{"compound": "melt-quenched amorphous InGaZnO₄ (quench rate 270 K/ps)", "system": "In atom (bonded to 5 O at 2.07 to 2.33 Å) (the higher in coupling of 2 such), defect-free, melt-quenched sample 4", "method": "r²SCAN", "remark": "such values missed their lab check, which had only other elements; a learned potential made the glass", "quadrupole coupling C_Q of ¹¹⁵In [MHz]": 422, "field-gradient asymmetry η": 0.47}
{"compound": "hexagonal Ru", "space_group": "P6₃/mmc", "system": "substitutional Mn solute on the Ru site at the (0001) deformation fault (I2)", "method": "r²SCAN", "magnetic moment of Mn (on the site nearest the fault plane) [μB]": 3.37, "magnetic moment of Mn (far from the fault) [μB]": 3.09}
{"compound": "gas-phase dissociative electron attachment e⁻ + BaMe2 → BaMe⁻ + CH3", "method": "r²SCAN-D4//ωB97X-D3(BJ)", "remark": "not checked against measurements", "thermochemical threshold energy at 0 K [eV]": 1.26}
{"compound": "Si₂₈B₂₄N₅₄C₈H₁₀ model of amorphous SiBCN with 8 at.% hydrogen", "system": "reaction Si-C + H2O → Si-OH + H-C of one molecule with one Si-C bond, one reaction site chosen for its low-lying saddle point, scissile bond 1.82 Å, target Si with a first shell of 3 N and 1 C, leaving C with 1 B and 2 Si at 106° and 133° to the scissile bond", "method": "transition-state theory on r²SCAN+rVV10", "remark": "not checked against measurements; the glass is a bond-switching model; other bonds change too; this glass's gap and easiest reactions may be those of defects; the attacked bond doesn't fully break; no tunnelling or back reaction", "log10 of the rate constant in s⁻¹ (once the molecule is beside the bond, 400 °C)": 7.6, "log10 of the rate constant in s⁻¹ (once the molecule is beside the bond, 900 °C)": 9.6}